When the intermediate in the aqueous oxidation of the Si-H bond of Si(SiH3)(OH)2-H (a cluster model of silicon) by ClO⁻ (3 further explicit waters, etchant at 1 mol/L, multistep oxidation; at this point: adduct) is calculated with B3LYP-D4/C-PCM, the Si(central)–H(leaving) bond length is 1.493 Å.
We ran r2SCAN with a full core hole on an O atom (neighbours Ga at 1.80 Å (which has 4 O), In at 2.07 Å (6 O), Zn at 2.09 Å (5 O)) in a-InGaZnO (In:Ga:Zn = 1:4:1) (defect-free quenched configuration #7, spectral broadening 1 eV, measured ZnO peak used as the energy calibration standard) (remark: such values missed their lab check; a learned potential made the glass) and found that its rising-edge energy at 0.25 Mb in the O K-edge absorption spectrum is 531.78 eV, its center of mass of the O K-edge XAS spectrum between 528 and 548 eV is 538.71 eV, its O K-edge XAS peak position (1st of 4 peaks) is 533.4 eV, its energy of the 2nd of 4 peaks in the O K-edge XANES is 536.1 eV, its photon energy at the 3rd of 4 O K-edge absorption maxima is 539.7 eV and its 4th peak energy in O K-XANES (of 4 peaks) is 545.1 eV.
We ran RPBE//r2SCAN+rVV10 on the reaction O-Cu(acac)* + H2 → O-CuH* + Hacac (co-reactant's ligand exchange; following O-H* + Cu(acac)2 → O-Cu(acac)* + Hacac; the grafted Cu is bonded to one O of the surface) on α-cristobalite SiO2(101) with 4.9 single silanols per nm² (1.63 nm² cell) (remark: r2SCAN+rVV10 missed its lab check on barriers) and found that its energy barrier measured from the adsorbed state is 1.22 eV, its transition-state energy relative to the separated reactants is 1.46 eV, its reverse activation energy from the adsorbed products is 0.66 eV and its overall energy barrier including desorption (largest rise from any state to a later one) is 1.46 eV.
We ran PBE0-D3(BJ)/SMD//B3LYP-D4 on the aqueous cleavage of the Si-Si bond of SiF3-SiH2SiH3 (a cluster model of silicon) by water (3 further explicit waters, in pure water, associative path) (remark: this method missed its lab check) and found that its Gibbs energy of activation at 25 °C taken as the largest increase from the reactants or any preceding minimum is 83.6 kJ/mol and its common logarithm of the transition-state theory (TST) rate per bond per second in pure water at 25 °C is -1.9.
We ran ωB97X-D3(BJ) on the transition state of the gas-phase protolysis CoCl2 + HCOOH → Co(HCOO)Cl + HCl (quartet path) and found that its absolute frequency of the imaginary mode is 192 cm-1, its q_Hirshfeld (first reactant fragment) is 0.12 e and its spin density summed over the first reactant's atoms is 2.90.
We ran LAK on r2SCAN geometries on an O atom (bonded to 3 In; 3.58 Å from the defect) at an O vacancy (charge 0; the missing O was bonded to 4 In; nearest metals In at 1.7 Å, In at 2.4 Å, In at 2.5 Å, In at 2.8 Å and Zn at 3.7 Å) in amorphous In-Zn oxide (In:Zn = 2:1) (remark: such values missed their lab check; a learned potential made the glass; includes a lasting rearrangement of the glass) and found that its ¹⁷O quadrupolar coupling constant C_Q is 5.64 MHz.
When Mo substituting for Si at the coincidence interface of Si-terminated CoSi2(111) with N-terminated WC-type TaN(0001) (one solute atom per 0.86 nm², matched at 7:12 surface cells, rotated by 10.9°, TaN strained by -2.2% and -2.2%) is calculated with r2SCAN (remark: not checked against measurements; an idealized interface, with no sites tried inside the TaN; a lower structure may exist; the clean interface may be only metastable), the energy change on moving the solute from a substitutional site in bulk CoSi2 to the most stable segregation site is -0.63 eV.
We ran TASK on an O vacancy near the interface of SiO2 on Si0.75Ge0.25(110) strained to Si (4.3 Å into the amorphous SiO2 from interface 1, at a site bonded to 2 Si) (remark: one site in one model; one charge is only metastable; the same calculation in HSE06 missed its lab check) and found that its (+2/+1) charge transition level above the VBM of Si0.75Ge0.25 is -0.82 eV, its (+2/0) charge transition level above the VBM of Si0.75Ge0.25 is -2.03 eV and its (+1/0) charge transition level above the VBM of Si0.75Ge0.25 is -3.24 eV.
We ran r2SCAN+rVV10 with HSE06 band edges on Mn at the Zn position in tetragonal MgZnSe2 [No. 115] (chemically ordered alloy, elemental reservoirs (Δμi = 0 for all species)) (remark: not checked against measurements) and found that its E_form (EF at midgap) is -0.28 eV and its thermodynamically stable charge state at EF = E_VBM + Eg/2 is 0.00 e.
We ran r2SCAN+rVV10//rev-vdW-DF2 on AlClI2 on Al-terminated Ni2Al3(10-11) (remark: the same calculation in rev-vdW-DF2 missed its lab check) and found that its adsorption energy E_ads (negative = bound) is -2.94 eV and its formation energy referenced to solid Al and gas-phase HCl, HI and H2 is -5.87 eV.
We ran optB88-vdW//rev-vdW-DF2 on the reaction Co(Me-amd)* + H* → Co* + HMe-amd* on Co/Si-terminated CoSi2(110) (HMe-amd: N,N'-dimethylacetamidine, Me-amd: N,N'-dimethylacetamidinate) (remark: the same calculation in rev-vdW-DF2 missed its lab check) and found that its barrier height from the separately adsorbed reactants is 1.13 eV.
We ran r2SCAN+rVV10 on WZ AlN(0001) between (0001)-oriented ruthenium plates with no voltage across them (film of 16 cation planes, hcp Ru strained in-plane to the film, abrupt interfaces and a single domain) (remark: not checked against measurements; sensitive to the k-mesh) and found that its Ez in the film (+z along the out-of-plane polarization) is 0.3 MV/cm.
When an ordered monolayer of the phosphonic acid C12H27O3P (R-PO(OH)2 → RPO3H* + H*, R = dodecyl, H* on a surface anion) on bare tetragonal SrTiO3(001), SrO-ended (3.3 molecules/nm², 1 per cell) is calculated with optB88-vdW on rev-vdW-DF2 geometries (remark: this kind of calculation missed its lab check; such changes were mostly too negative; protons moved, so the layer isn't quite the equation's product; includes a rearrangement of the surface), the work function shift ΔΦ on coating (vacuum-level step, excluding band bending) is 1.56 eV.
We ran BEEF-vdW on rev-vdW-DF2 geometries on an ordered monolayer of the alkyne C12H5F17 (R-C≡CH → RCC* + ½ H2, R = 1H,1H,2H,2H-perfluorodecyl) on bare Pt(111) substrate (remark: this kind of calculation missed its lab check) and found that its most favourable monolayer density in terms of energy per molecule (of 2.5, 3 and 3.75) is 2.50 molecules/nm².
We ran r2SCAN+rVV10 on a shorted capacitor of tetragonal (P4mm) PbTiO3 (001) on SrO-ended SrRuO3(001) and under SrO-ended SrVO3(001) (17 cation planes thick, ending in TiO2, cubic perovskite SrRuO3 and cubic perovskite SrVO3 strained to fit the film, abrupt single-domain model, polarized away from the top interface, at the interface that the polarization points toward) (remark: not checked against measurements) and found that its areal density of contacts between titanium in the film and oxygen in the electrode is 6.6 per nm², its length of the shortest contact between titanium in the film and oxygen in the electrode is 1.81 Å, its average Ti(film)–O(electrode) contact distance is 1.81 Å, its areal density of contacts between oxygen in the film and strontium in the electrode is 26.6 per nm², its length of the shortest contact between oxygen in the film and strontium in the electrode is 2.96 Å and its average O(film)–Sr(electrode) contact distance is 2.96 Å.
We ran binary-encounter-Bethe (BEB) theory on Hartree-Fock orbitals with an ωB97M-V threshold on gaseous AlH3(thf) (name: trihydrido(tetrahydrofuran)aluminium) (remark: this method missed its lab check) and found that its σ_max (total electron-impact ionization) is 15.1 Å².
When Ir on Ga's site in beta-Ga2O3 [C2/m] (on the Ga site with 6 O neighbours at a mean 2.00 Å, net spin 2 μB at charge +2 and 1 μB at charge +1) is calculated with HISS (remark: such values missed their lab check), the luminescence band width at 0 K for capture of an electron by the defect with charge +2 is 0.53 eV.
When Te on As's site next to a vacancy of As in CuAu-I ordered InGaAs2 [P-4m2] (In and Ga in alternate (001) planes (the real alloy is mostly random), charge 0) is calculated with r2SCAN, the atoms-in-molecules (AIM) charge of one gallium atom 4.0 Å from the defect's center is 0.66 e, the atoms-in-molecules (AIM) charge of one arsenic atom 4.5 Å from the defect's center is -0.69 e, the atoms-in-molecules (AIM) charge of one indium atom 4.6 Å from the defect's center is 0.69 e, the atoms-in-molecules (AIM) charge of one indium atom 4.7 Å from the defect's center is 0.71 e, the atoms-in-molecules (AIM) charge of one gallium atom 4.7 Å from the defect's center is 0.65 e and the atoms-in-molecules (AIM) charge of one arsenic atom 4.9 Å from the defect's center is -0.70 e.
When the ligand transfer F* + BCl3 → Cl* + BFCl2, which hands Cl to a top Hf atom (originally bonded to 6 F) on HfF4(100) slab (1.52 nm² slab cell) is calculated with rev-vdW-DF2//r2SCAN+rVV10 (remark: not checked against measurements), the energy of the most strongly bound state found relative to the separated reactants is -0.79 eV and the reaction energy from the most stable bound state found to the separated products is 0.48 eV.
When a bilayer of SnSSe (S-Sn-Se from the bottom) on SnS2 midway between AbC AcB and AbC BaC stacking (sites lettered from the bottom, anions in capitals, strained to a common lattice) is calculated with rev-vdW-DF2 (remark: not checked against measurements), the out-of-plane potential difference (top minus bottom, in vacuum) is 326.1 mV.
We ran PBEsol (partly with r2SCAN force constants) + T-matrix and Boltzmann transport on P in an interstitial position in α-alumina [No. 167] (charge state -1, free-carrier scattering neglected, defect concentration 1 × 10²⁰ cm⁻³, directionally averaged) (remark: the same calculation in r2SCAN missed its lab check on dopants that give free carriers; the defect's scattering is probably a little low) and found that its relative reduction in κph (300 K) is 36 % and its increase in inverse thermal conductivity at room temperature is 16 m K/kW.
We ran HSE06 on F on O's site next to W on In's site in InGaZnO4 [P2/m] (with its cations ordered, on the In site with 6 O neighbours at a mean 2.19 Å and the O site with 1 Ga + 3 In neighbours at a mean 2.15 Å, net spin 1 μB at charge +3 and 2 μB at charge +2) (remark: the pair isn't bound at some charges; such energies were too low in their lab check) and found that its vertical absorption energy for exciting an electron from the defect at charge +2 to the conduction band is 1.63 eV and its vertical optical emission energy, defect to valence band, charge +2 before capture is 1.39 eV.
When the reaction O-H* + WF6 → O-WF5* + HF (first ligand exchange) on OH-terminated 4H-SiC(0001) (one OH per surface Si) (in-plane supercell area 0.98 nm²) is calculated with transition-state theory on r2SCAN+rVV10 (remark: this method missed its lab check on barriers; a lower path may exist; on the hexagonally stacked one of this polytype's two terraces), the log10 k_ads→TS (k in s⁻¹) at 300 °C is 4.2 and the log10 k_ads→TS (k in s⁻¹) at 400 °C is 5.1.
We ran PBE0-D3(BJ) on r2SCAN+rVV10 geometries on one Ar atom in amorphous Zr2Al2O7 (at one cell's lowest site, centred 2.5 Å from the nearest atom of the undisturbed glass, closest contact Ar to O 2.64 Å) (remark: not checked against measurements; a learned potential made the glass) and found that its incorporation energy E_inc (free-gas reference, negative means bound) is 1.07 eV.
When Pt at the Ga position in 3C-gallium phosphide (lowest formation energy configuration for each q) is calculated with HSE06 (remark: the spin is unsure; not checked against measurements), the lowest diagonal component of the elastic dipole tensor in its principal axes, for charge state -1 and a Fermi level at the valence band edge (positive if it swells the crystal) is -10.3 eV, the intermediate principal value of the force dipole tensor (elastic dipole, positive for dilation of the crystal) in the -1 charge state, EF at the valence band top is 2.3 eV and the largest principal elastic dipole component, q = -1, Fermi level referenced to and set at the VBM (positive sign for lattice dilation) is 2.3 eV.
When an In atom (bonded to 4 O and 1 H; to 5 O without the defect; 1.89 Å from the defect) at interstitial H (charge -1; as H on metal; nearest metals Zn at 1.6 Å, In at 1.9 Å, Ga at 3.4 Å, Zn at 3.5 Å and Zn at 3.5 Å) in a-InGaZnO (In:Ga:Zn = 2:1:2) is calculated with r2SCAN (remark: not checked against measurements; a learned potential made the glass; usually not the lowest form at this charge; without the cell's charged background, about 0.2 eV higher per unit of positive charge; with the core hole its sign may differ), the initial-state In 1s binding energy relative to the average for indium in the defect-free film is 0.28 eV and the initial-state chemical shift of the In 1s XPS binding energy from the same atom's defect-free value is 0.26 eV.
We ran PBEsol on HSE06 geometries on interstitial W in wurtzite GaN [P63mc] (charge +2, spin 1, about Cs symmetry, nucleus: Ga with 4 N at 1.91 to 2.00 Å, 2.86 Å from the atom with the most spin) and found that its ∫(ρ↑ − ρ↓) dV over the atom's Voronoi cell is 0.020 electrons.
When a P-on-In antisite defect in cubic indium phosphide [No. 216] (charge +1, spin 1/2, about C3v symmetry, nucleus: In with 4 P at 2.54 to 2.65 Å, 4.8 Å from the atom with the most spin, mean of 6 alike) is calculated with HSE06 (remark: its structure isn't quite that of the measured centre), the ∫(ρ↑ − ρ↓) dV over the atom's Voronoi cell is 0.001 electrons, the site-projected net spin of s character (PAW sphere) is -0.001 electrons, the local p-channel spin population (PAW-sphere projection) is -0.002 electrons and the d contribution to the site's PAW-sphere spin magnetisation is 0.001 electrons.
We ran r2SCAN molecular dynamics on the recoil ejection of O from the surface of β-Si3N4(10-10) surface, modified from bare by replacing 2 N with 3 O (0.8 nm⁻²) (outward normal impulse on an outermost oxygen atom bound to the surface via 2 silicon neighbors, 1.32 nm² simulation cell at 0 K) (remark: not checked against measurements) and found that its threshold recoil energy is 9.20 eV and its recoil threshold energy normalised by the frozen-atom removal energy is 1.10.
When La on Zr's site next to Sc on Hf's site in HfZrO4 [Pc] (an ordered alloy, in its lowest form at each charge) is calculated with HSE06 (remark: the pair may not be bound; not checked against measurements), the change in charged-state formation energy at EF = VBM, q = -2, hydrostatic ΔV/V = -1.5% is 304 meV, the change in charged-state formation energy at EF = VBM, q = -2, hydrostatic ΔV/V = +1.5% is -288 meV, the ΔE_form (-2% biaxial strain, (001) plane, q = -2, EF at VBM) is 481 meV, the ΔE_form (+2% biaxial strain, (001) plane, q = -2, EF at VBM) is -455 meV, the formation energy relative to the unstrained crystal at -1% strain under [100] uniaxial stress, charge -2, Fermi energy at the valence band edge is 25 meV and the formation energy relative to the unstrained crystal at +1% strain under [100] uniaxial stress, charge -2, Fermi energy at the valence band edge is -26 meV.
We ran HSE06-D3(BJ) on r2SCAN+rVV10 geometries on a bilayer of GaSe-type GaInS2 (S-In-Ga-S from the bottom) on SnS2 midway between AbC AbbA and AbC BccB stacking (sites lettered from the bottom, anions in capitals, strained to a common lattice) (remark: not checked against measurements) and found that its out-of-plane potential difference (top minus bottom, in vacuum) is 447.9 mV.
When an In atom (bonded to 7 O; to 6 O without the defect; 3.39 Å from the defect) at interstitial H (charge +1; as a hydroxyl; nearest metals Ga at 2.5 Å, In at 2.6 Å, In at 2.8 Å, In at 2.8 Å and In at 3.1 Å) in amorphous In-Ga-Zn oxide (In:Ga:Zn = 2:3:1) is calculated with LAK on r2SCAN geometries (remark: such values missed their lab check, which had only other elements; a learned potential made the glass), the ¹¹⁵In NMR quadrupolar coupling parameter C_Q is 155 MHz.